Calculations on Cr(BF<sub>4</sub>)Cl (space group C2/m, No. 12) with r²SCAN+U+rVV10 yield a net magnetization of 0.00 μB/atom.
Calculations on Sc<sub>6</sub>As<sub>2</sub>TeS<sub>3</sub> (space group C2/m, No. 12) with r2SCAN yield a mean Bader charge on scandium atoms of 1.63 e, a mean Bader charge on arsenic atoms of -1.80 e, a mean Bader charge on tellurium atoms of -1.30 e and a mean Bader charge on sulfur atoms of -1.62 e.
With r2SCAN, we obtain for Ca<sub>3</sub>Ni<sub>2</sub>Ge<sub>4</sub> (space group C2/m, No. 12) a mean interband ε″ (800–2500 nm) of 24.
With r²SCAN+U shifted to the HSE06 gap, we obtain for TiOF (space group P41212) an ordinary refractive index at 589 nm of 1.97 and a n<sub>c</sub>(589 nm) of 1.93.